Computed values

DD-RSH-CAM predicts that K on Zn's site in ZnTe (F-43m) has a shortest K–Te bond length, q = +1 of 3.28 Å, an off-centre displacement of the K atom at charge +1 of 1.45 Å, a shortest K–Te bond length, q = 0 of 3.03 Å, an off-centre displacement of the K atom at charge 0 of 1.32 Å, a shortest K–Te bond length, q = -1 of 3.00 Å and an off-centre displacement of the K atom at charge -1 of 2.02 Å.
r2SCAN+rVV10 predicts that a K<sub>Mo</sub> center in 2H-molybdenum ditelluride (P6<sub>3</sub>/mmc) has a shortest K–Te bond length, q = +1 of 2.98 Å, an off-centre displacement of the K atom at charge +1 of 0.33 Å, a shortest K–Te bond length, q = 0 of 2.98 Å, an off-centre displacement of the K atom at charge 0 of 0.34 Å, a shortest K–Te bond length, q = -1 of 3.00 Å and an off-centre displacement of the K atom at charge -1 of 0.17 Å.